gaseous PCl (name: phosphorus monochloride) was studied in binary-encounter-Bethe (BEB) theory on G0W0 levels//ωB97X-D3(BJ) (remark: not checked against measurements), where its total cross section for ionization by electron impact at 10 eV equals 0.107 Å², its total cross section for ionization by electron impact at 12 eV equals 0.516 Å², its total cross section for ionization by electron impact at 15 eV equals 1.50 Å², its total cross section for ionization by electron impact at 20 eV equals 3.30 Å², its total cross section for ionization by electron impact at 30 eV equals 5.59 Å² and its total cross section for ionization by electron impact at 50 eV equals 7.10 Å². the dissociation of gaseous Cr(C2H4)(CO)4⁻ into Cr(CO)4⁻ and C2H4 was studied in ωB97M-V//ωB97X-D3(BJ) (remark: not checked against measurements), where its D(0 K) equals 1.22 eV. Within binary-encounter-Bethe (BEB) theory on G0W0 levels//ωB97X-D3(BJ), gaseous SiH3(CH2Ph) (name: (benzyl)silane) (remark: not checked against measurements) is found to have a total cross section for ionization by electron impact at 10 eV of 0.366 Å², a total cross section for ionization by electron impact at 12 eV of 1.12 Å², a total cross section for ionization by electron impact at 15 eV of 3.62 Å², a total cross section for ionization by electron impact at 20 eV of 8.46 Å², a total cross section for ionization by electron impact at 30 eV of 15.4 Å² and a total cross section for ionization by electron impact at 50 eV of 20.6 Å². The band of the Ge-B stretch of BH2 bonded to two Ge (the lower in wavenumber of 2 such; one mode per cell) at the reacting site after the step BH3(g) → BH2* + H* (at the two atoms of one dimer (bare Ge and bare Ge)) on clean Ge(001)-(2×1) surface (supercell cross-section 2.6 nm²) was studied in rev-vdW-DF2 (remark: not checked against measurements; other bonds also changed, which the equation doesn't show; the product may have lower forms), where its IIR per cell (E ⊥ surface) equals 0.2 km/mol. Within HSE06 ΔSCF on r2SCAN+rVV10 geometries, a C atom (in C4H10AlO; bonded to 3 H and Al) of the adsorbed product of the step O-H* + AlMe2(OiPr) → O-AlMe(OiPr)* + CH4 on amorphous Ta2O5 with 4.7 OH per nm² (coverage 0.79 per nm²) (remark: not checked against measurements; one small patch, and a learned potential made the glass; the surface is metastable, as it has a lower form; the product may have lower forms) is found to have a C 1s XPS chemical shift vs. gas-phase DMAI (its C bonded to 3 H and Al) of -1.63 eV. a free-standing HfO2 slab (parent phase: polar orthorhombic Pca21, orientation: (101), cation layers: 8) (polar axis [001], HCl-covered surfaces (3 HCl/36 Å² each)) was studied in PBEsol on r2SCAN+rVV10 geometries (remark: not checked against measurements; includes the effect of the field from its faces' net charge; the bare film is only metastable; it may have no barrier to the lower form; only metastable), where its integral adsorption energy per HCl, starting from the uncovered film (negative for exothermic uptake) equals -1.415 eV. W substituting for Ni at the Σ3 (111)[1-10] symmetric tilt grain boundary in NiAl with the CsCl structure (solute on the Ni site 1.2 Å away from the interface plane, boundary area of 0.57 nm² per solute atom) was studied in r2SCAN meta-GGA (remark: not checked against measurements), where its energy change on moving the solute from a substitutional site in bulk NiAl to the segregation site equals 0.40 eV. Within r2SCAN on r2SCAN+rVV10 geometries, an unsupported (111) thin film of fluorite-structured CeO2 (Fm-3m) with 5 cation layers (with 1 × (2 N in place of 3 O) per side per cell, in-plane cell area 51 Å²) (remark: not checked against measurements) is found to have a surface energy γ (mean of both faces, relative to the crystal and free NH3 and H2O at 0 K) of 2.62 J/m2, an energy relative to the bulk cubic (fluorite, Fm-3m) phase and free NH3 and H2O at 0 K of 835.6 meV per cation, a reaction energy per 3 O replaced by 2 N in the bare film, consuming NH3 and releasing H2O (negative if favorable) of 5.673 eV and an absolute vacuum-level difference between the two surfaces of 0.00 eV. Within LDA on r2SCAN+rVV10 geometries, a wurtzite Al0.67Sc0.33N(0001) film sandwiched between Ti-terminated TiN(111) electrodes under short-circuit conditions (8 cation planes thick, ordered alloy with zigzag chains of the rarer cation, rock-salt TiN strained to fit the film, abrupt single-domain model, with 1/3 H added for each outermost cation at its top interface, polarized toward the top interface) (remark: not checked against measurements; the electrode is strained by up to 5.6%; includes any change in the interface's reconstruction) is found to have an energy change from the stoichiometric interface, relative to H2 at 0 K, uncorrected of -1.26 eV per H added. Within r2SCAN on r2SCAN+rVV10 geometries, a C atom (bonded to O and 3 C; one of 4 alike) of intact adsorbed Hf(OtBu)4 on Ru(0001) surface with a 1/4 ML p(2×2) oxygen adlayer in hcp hollow sites (θ = 0.57 nm⁻²) (remark: a bond of the surface opens) is found to have a ground-state QTAIM charge of C of 0.58 e, a net Bader charge of the core-ionized carbon atom, core-hole charge included of -0.49 e, a Bader electrons gained by the adsorbate upon core-hole creation (overestimates the charge transfer) of 0.38 and a spread of initial-state C 1s binding-energy shifts over like sites (maximum minus minimum) of 0.22 eV. An O atom (bonded to 3 In and 1 Zn; 3.03 Å from the defect) at interstitial H (charge +1; as a hydroxyl; nearest metals In at 2.7 Å, In at 2.8 Å, Zn at 2.8 Å, In at 2.9 Å and In at 3.1 Å) in amorphous In-Zn oxide (In:Zn = 2:1) was studied in r2SCAN meta-GGA (remark: such values missed their lab check; a learned potential made the glass; the sign means little, as η is near 1), where its NQCC C_Q for ¹⁷O equals -2.58 MHz and its EFG asymmetry parameter η equals 0.98. Within rev-vdW-DF2, an ordered monolayer of the alkyne C12H5F17 (R-C≡CH → RCC* + ½ H2, R = 1H,1H,2H,2H-perfluorodecyl) on pristine Al(111) (coverage 2.42 molecules nm⁻², 1 per surface cell) (remark: this kind of calculation missed its lab check) is found to have a monolayer thickness d between the uppermost atoms of the uncoated substrate and of the molecules, neglecting H of 10.8 angstrom. Within transition-state theory on PBEsol with r2SCAN+rVV10's prefactor, a single Al atom adsorbed at the B step edge (triangular microfacet) of Au(111) (remark: the same calculation in r2SCAN+rVV10 missed its lab check on barriers; the adatom is metastable, as it's lower once it enters or rearranges the surface; the prefactor is assumed, and may be tenfold off; only a scale, as the barrier is under 3 kT) is found to have an exchange rate per path for step descent at 25 °C of 1.2e+12 s⁻¹, an exchange rate per path for step descent at 100 °C of 1.5e+12 s⁻¹, an exchange rate per path for step descent at 250 °C of 1.9e+12 s⁻¹ and an exchange rate per path for step descent at 400 °C of 2.2e+12 s⁻¹. The etch step (*N)2(*NH)SiF + H2O(g) → (*N)(*NH)SiF(OH) + *NH (H2O breaking the Si-N back bond (to *N)) on amorphous Si3N4 with F and NH surface densities of 4.3 and 4.3 nm⁻², respectively (central Si with r(Si–F) = 1.59 Å and r(Si–N) = 1.69, 1.80, 1.84 Å before reaction, scissile bond 1.84 Å, A_cell = 1.16 nm²) was studied in RPBE//r2SCAN+rVV10 (remark: r2SCAN+rVV10 missed its lab check on barriers; its edge-sharing tetrahedra may be unusually reactive; one patch of a glass that a learned potential made; one site of one small amorphous model; the surface is metastable, as it has a lower form), where its E_act (adsorbed reactants → TS) equals 1.44 eV, its energy of the transition state with respect to the infinitely separated reactants equals 1.25 eV and its ΔE‡_rev equals 2.61 eV. Within r2SCAN on HSE06 geometries, Be on Ga's site next to Mn on Ga's site in wurtzite GaN (P63mc) (charge +1, spin 1, about Cs symmetry, nucleus: Ga with 4 N at 1.93 to 2.02 Å, 3.2 Å from the atom with the most spin, mean of 2 alike) is found to have a CQ(⁶⁹Ga) of 22.0 MHz and an atomic spin population (Voronoi partitioning) of 0.008 electrons. COH on Al/Cu-terminated θ-CuAl2(101) was studied in r2SCAN+rVV10//rev-vdW-DF2 (remark: the same calculation in rev-vdW-DF2 missed its lab check), where its E_form (ref. CH4(g), H2O(g), H2(g)) equals 2.78 eV. Within r2SCAN meta-GGA, a Zn atom (bonded to 5 O; to 4 O without the defect; 3.84 Å from the defect) at an O vacancy holding one H (charge +1; as H on metal; the missing O was bonded to 3 Ga; nearest metals Ga at 1.8 Å, Ga at 1.9 Å, Ga at 2.8 Å, Ga at 3.5 Å and Ga at 3.7 Å) in non-crystalline Ga-Zn oxide of metal composition Ga:Zn = 2:1 (remark: such values missed their lab check; a learned potential made the glass; includes a lasting rearrangement of the glass) is found to have a zinc-67 quadrupolar coupling C_Q of -20.0 MHz and an EFG asymmetry parameter η of 0.47. Within transition-state theory with Eckart tunneling on PW6B95-D3(BJ)//ωB97X-D3(BJ), the gas-phase ligand exchange Si(CH3)3(N(CH3)2) + GeH4 → SiH(CH3)3 + GeH3N(CH3)2 (remark: not checked against measurements) is found to have a log₁₀ of the second-order rate constant (cm³ molecule⁻¹ s⁻¹) in the infinite-pressure limit at 100 °C of -38.1, a log₁₀ of the second-order rate constant (cm³ molecule⁻¹ s⁻¹) in the infinite-pressure limit at 200 °C of -33.2, a log₁₀ of the second-order rate constant (cm³ molecule⁻¹ s⁻¹) in the infinite-pressure limit at 300 °C of -29.9 and a log₁₀ of the second-order rate constant (cm³ molecule⁻¹ s⁻¹) in the infinite-pressure limit at 400 °C of -27.6. the reactant complex of the gas-phase protolysis Al(CH3)2Cl + (CH3)3CNH2 → Al((CH3)3CNH)(CH3)2 + HCl (singlet) was studied in PW6B95-D3(BJ)//ωB97X-D3(BJ) (remark: not checked against measurements), where its enthalpy minus the summed enthalpies of the isolated reactants, all at 298 K equals -127.3 kJ mol⁻¹. Within rev-vdW-DF2, a bilayer of PtSSe (Se-Pt-S from the bottom) on ZrS2 sliding from AbC AbC to AbC BcA stacking (sites lettered from the bottom, anions in capitals, strained to a common lattice) (remark: not checked against measurements) is found to have an a of 3.643 angstrom, a change in the electrostatic potential jump, upper minus lower vacuum of 31.3 mV and a switchable vertical polarization in 2D (half the absolute difference in areal dipole density between the two states) of 0.138 pC/m. the reaction Al(CH3CH(CH2)CH3)(CH3O)* → Al(CH3O)* + CH3CH(CH2)CH3* on Al-terminated D023-ZrAl3(110) was studied in rev-vdW-DF2 (remark: this method puts whole depositions too far uphill), where its energy of reaction with all species adsorbed separately equals 0.73 eV. Within r2SCAN on r2SCAN+rVV10 geometries, a surface Ti atom (bonded to 8 Si, and to N of the adsorbate; 0.1 Å above the adsorbate-free surface's top heavy atom) beside reacted ZrCp(NMe2)3 (split into C9H17N2Zr (on Si and Ti) and C2H6N (on Ti)) on bare (001) surface of C54-TiSi2 (θ = 0.64 nm⁻²) (remark: the thin slab distorts; the surface is metastable, as it has a lower form; other products may be lower) is found to have a ground-state QTAIM charge of Ti of 1.40 e and a net Bader charge of the core-ionized titanium atom, core-hole charge included of 0.99 e. Within r2SCAN on HSE06 geometries, the complex formed by a Si interstitial and Bi on a lattice site in diamond cubic Si (charge 0, spin 1/2, about Cs symmetry, nucleus: Bi with 5 Si at 2.53 to 3.06 Å, part of the defect and with the most spin) (remark: the isotropic part lacks core polarization) is found to have an A_iso(²⁰⁹Bi) of -1043 MHz and an anisotropic ²⁰⁹Bi hyperfine constant b (A∥ = a + 2b) of 440 MHz. An O atom (bonded to 2 In and 1 Ga; 3.58 Å from the defect) at an O vacancy with one H 4.4 Å away (charge +1; as H on metal; the missing O was bonded to 1 In and 2 Ga; the metals nearest to the vacant site are Ga at 2.1 Å, Ga at 2.5 Å, In at 2.7 Å, In at 3.1 Å and Ga at 3.2 Å) in non-crystalline In-Ga oxide of metal composition In:Ga = 2:1 was studied in r2SCAN meta-GGA (remark: not checked against measurements; a learned potential made the glass; without the cell's charged background, about 0.2 eV higher per unit of positive charge; with the core hole its sign may differ), where its initial-state O 1s binding energy relative to the average for oxygen in the defect-free film equals -0.45 eV and its defect-induced initial-state shift in the O 1s binding energy of the same atom equals 0.06 eV. the gas-phase dissociative electron attachment e⁻ + Si(OMe)3(Me-amd) → Si(OMe)3 + Me-amd⁻ (Me-amd: N,N'-dimethylacetamidinato) was studied in B2GP-PLYP-D3(BJ)//ωB97X-D3(BJ) (remark: not checked against measurements), where its minimum energy thermochemically required for the reaction at 0 K equals 2.72 eV. the aqueous cleavage of the Si-O bond of SiF3-OZr(OH)3 (a cluster model of a silicate of Zr) by OH⁻ (3 further explicit waters, etchant at 1 mol/L, associative path) was studied in LC-ωPBE-D3(BJ)/SMD//B3LYP-D4 (remark: this method missed its lab check; includes the metal's uptake of water; the metal may hold too few waters; forms with a further bridge, which can be much lower, were left out), where its Gibbs free energy of association of the separated reactants into the reactant complex at 25 °C equals -68.0 kJ mol⁻¹, its free energy of TS1 (Si–O formation with H transfer) relative to the isolated reactants at 25 °C equals -45.3 kJ mol⁻¹, its relative free energy ΔG of the adduct IM1 at 25 °C (separated reactants taken as zero) equals -91.1 kJ mol⁻¹, its G(TS2, 2 H transfers) − G(separated reactants) at 25 °C equals -52.1 kJ mol⁻¹, its ΔG of the second intermediate vs. separated reactants (adduct, 25 °C) equals -68.9 kJ mol⁻¹ and its free energy of the third transition state (Si–O bond forming, hydrogen transfer) with respect to the isolated reactants at 25 °C equals -47.9 kJ mol⁻¹. Within r2SCAN meta-GGA, GeTe (#160) (polar rhombohedral phase, resolved shear on (11-20) in [-1101], other stresses zero) (remark: the structure may change to another form before the highest stress) is found to have a shear force per unit deformed area at 12.2% shear strain of 2.70 GPa and a shear force per unit deformed area at 14% shear strain of 2.55 GPa. An O atom (neighbours In at 2.05 Å (which has 5 O), In at 2.14 Å (6 O), In at 2.20 Å (6 O)) in amorphous In-Zn oxide (In:Zn = 5:1) (defect-free, quenched sample 5, 1 eV broadening, energy scale calibrated to ZnO's measured peak) was studied in r2SCAN with half a core hole (remark: not checked against measurements; a learned potential made the glass), where its oxygen K-edge photoabsorption cross section at peak 1 of 3 equals 0.96 Mb, its oxygen K-edge photoabsorption cross section at peak 2 of 3 equals 0.94 Mb and its oxygen K-edge X-ray absorption cross section at peak 3 of 3 equals 0.72 Mb. Cu on Ga's site in zinc-blende GaP (F-43m) (charge -1, spin 1/2, about C1 symmetry, nucleus: P with 1 Cu at 2.30 Å and 3 Ga at 2.34 to 2.36 Å, 2.3 Å from the atom with the most spin) was studied in HSE06 hybrid DFT (remark: the isotropic part lacks core polarization), where its ³¹P Fermi contact hyperfine constant equals 259 MHz and its dipolar ³¹P hyperfine coupling T (A∥ = A_iso + 2T) equals 82.9 MHz. an antiparallel bilayer of H-WTe2 on PtS2 in AbC CbC stacking (stacking sequence read from the bottom up, capital letters denote anions, lattice-matched by strain) was studied in HSE06-D3(BJ) on r2SCAN+rVV10 geometries (remark: not checked against measurements; sensitive to the layer spacing, which this method didn't relax), where its energy relative to AbC AcA stacking equals 202.75 meV per unit cell. The reaction Si-O + NH3 → Si-NH2 + H-O of one molecule with one Si-O bond in SiOₓ (amorphous, x = 1.5, cell formula Si44O66) (attack on Si bonded to 3 O and 1 Si at one representative 1.62 Å bond, leaving O bonded to 2 Si, 150° bond angle at that O) was studied in r2SCAN+rVV10 (remark: the glass is a bond-switching model; other bonds change too), where its zero-point energy correction to the reaction energy (relative to the free gas and the empty glass) equals 0.14 eV. Within PBEsol ΔSCF on r2SCAN+rVV10 geometries, a C atom (bonded to 2 F and 2 C; one of 4 alike) of intact adsorbed octafluorocyclobutane on hydroxylated monoclinic ZrO2 (-111) facet with 4.5 μ-OH groups per nm² (θ = 0.75 nm⁻²) (remark: its lab check passed, but had no case like this) is found to have a BE(C 1s) relative to E_vac of the surface prior to adsorption (single-line experimental calibration) of 296.34 eV.